| Formula | Symmetry | System | Functional | Result |
|---|---|---|---|---|
| Li<sub>7</sub>NbO<sub>6</sub> | P1 | temperature: 300 | r2SCAN | lattice contribution to the thermal conductivity at 300 K, maximized over direction (Boltzmann equation, r2SCAN functional) 3.34 W/(m K); isotopically pure average lattice thermal conductivity at 300 K (r2SCAN, BTE) 2.97 W/(m K); Γ<sub>4ph</sub>/Γ<sub>total</sub> of heat-carrying phonons at 300 K (r2SCAN, BTE) 23.8 %; Λ<sub>50</sub> at 300 K (phonon BTE, r2SCAN) 16.1 nm; lattice thermal conductivity along the a axis at 300 K from the Boltzmann transport equation with r2SCAN 3.09 W/(m K); BTE-calculated b-direction phonon thermal conductivity κ<sub>ph</sub> at 300 K in r2SCAN 2.94 W/(m K) |
| LuMoSi | Pnma | - | r2SCAN | average interband ε<sub>2</sub> from 800 to 2500 nm 25.7; spectrally averaged (700–1350 nm) volume-normalised absorption of a small nanosphere in water 4.3 μm² per μm³; spectrally averaged (400–700 nm) volume-normalised absorption of a small nanosphere in water 11.6 μm² per μm³ |